Computed values

According to DFT (PBEsol), HfMnIrRh (space group F-43m) has an average volume per atom of 15.3 A^3/atom.